Simulation summary

| Compound | Symmetry | Case | Theory | Remark | Result | experiment |
|---|---|---|---|---|---|---|
| Ir2PdMg3 | Cmmm, No. 65 | - | DFT-PBEsol | - | volume 14.9 Å³/atom | - |
| 3R-niobium disulfide | - | - | r²SCAN+D3(BJ)-ATM+SOC | - | volume 19.7 Å³/atom | - |
| In2PdNi | P4/mmm, No. 123 | under +6.75% shear between [001] and [100] | DFT-r2SCAN | - | mean distance to the nearest neighbour 2.683 Å; shortest distance from Ni to its first shell of neighbours 2.683 Å; longest distance from Ni to its first shell of neighbours 2.859 Å | - |
| Cd2Hg2SeS3 | C2 | - | DFT (LDA) | doubtful: it includes the strain energy of another functional's geometry | formation energy -0.44 eV/atom | - |
| Ca2HfVSb4 | P2/m, No. 10 | lattice fixed to that of Ca2HfZrSb4 | DFT-r2SCAN | without LO-TO splitting | highest zone-center phonon 188 cm-1 | - |
| FeCo2Ga | Fm-3m | +1.5% uniaxial strain along [111], other dimensions held | DFT (LDA) | - | density of states within about 0.2 eV of the Fermi level 0.358 states/eV per atom; mean Fermi velocity 5.036 10⁵ m/s; spin polarisation near the Fermi level 29.57 %; largest spin moment on one atom 2.672 μB | - |
| L12 Ni3Ge | - | -0.8% [111] uniaxial strain | DFT (LDA) | without LO-TO splitting | highest zone-center phonon 309 cm-1 | - |
| InScMo2O8 | P-3m1, No. 164 | - | DSH | - | calculated band gap 4.92 eV | - |
| Ga5AlP4Sb2 | Pmm2, No. 25 | - | r²SCAN+SOC | - | calculated band gap 0.68 eV | - |
| BePb2SnTe4 | P2/m, No. 10 | - | DFT-r2SCAN | - | formation energy -0.20 eV/atom | - |
| Ga5SbAs4 | I-4, No. 82 | - | GFN1-xTB (tight binding) | - | bulk modulus 56 GPa | - |
| full-Heusler Co2MnGa | - | - | WC | - | density of states within about 0.2 eV of the Fermi level 0.579 states/eV per atom; mean Fermi velocity 1.894 10⁵ m/s; spin polarisation near the Fermi level 73.43 %; largest spin moment on one atom 2.636 μB | ordered moment 3 μB (L21, for Mn) |
| Mo2O3 (molybdenum(III) oxide) | R-3c, No. 167 | - | r²SCAN+SOC | - | density of states within about 0.2 eV of the Fermi level 0.140 states/eV per atom | - |
| Cs4AuCuAs2 | C2/m, No. 12 | - | MS1 | - | calculated band gap 1.22 eV | - |
| YSc3In2N6 | P3m1, No. 156 | +4.5% biaxial strain parallel to (10-10) | DFT-HSE06 | - | lowest optical phonon at the zone centre (negative if imaginary) 51.67 cm⁻¹ | - |
| Ba3Lu2O7 | I4/mmm | at 3 GPa | PET-MAD-S 1.6 (machine-learned potential) | without LO-TO splitting | highest zone-center phonon 587 cm-1 | - |
| Pb2HfTiO6 | R3, No. 146 | lattice fixed to that of Pb2HfZrO6 | DFT-HSE06 | - | calculated band gap 3.46 eV | - |
| Hf2MoSi6 | C222, No. 21 | - | DFT-PBEsol | - | density of states within about 0.2 eV of the Fermi level 0.241 states/eV per atom; shear modulus (Hill average) 129.2 GPa; Young's modulus (Hill average) 308.2 GPa; Poisson's ratio (Hill average) 0.193; longitudinal speed of sound in a polycrystal 6.628 km/s; transverse speed of sound in a polycrystal 4.088 km/s | - |
| Ga4PAs3 | P-4m2 | - | DFT-r2SCAN | - | lowest optical phonon at the zone centre (negative if imaginary) 73.16 cm⁻¹; mean lattice thermal conductivity at 300 K 36.35 W/(m K); lattice thermal conductivity across the c axis at 300 K 38.56 W/(m K); lattice thermal conductivity along the c axis at 300 K 31.94 W/(m K); mean lattice thermal conductivity at 300 K with a single isotope of each element 37.17 W/(m K) | - |
| Zn3Se2Te | Imm2, No. 44 | -3% biaxial strain parallel to (001) | DFT-r2SCAN | - | energy relative to the unstrained cell 11.34 meV/atom; mean in-plane stress, positive in tension -2.548 GPa | - |
| La2Co5NiCu4 | Cmmm, No. 65 | - | DFT-PBEsol | - | magnetic moment 0.47 μB/atom | - |
| Hg3As2I2 | C2/m, No. 12 | at a pressure of 2 GPa | MACE-MPA-0+D3(BJ) (machine-learned potential) | - | lowest optical phonon at the zone centre (negative if imaginary) 29.38 cm⁻¹ | - |
| CaHf2Ir2 | I4/mmm, No. 139 | - | DFT-HSE06 | without LO-TO splitting | highest zone-center phonon 208 cm-1 | - |
| Sn4Pb2SeTe5 | P3m1, No. 156 | - | DFT-PBEsol | - | volume 31.0 Å³/atom | - |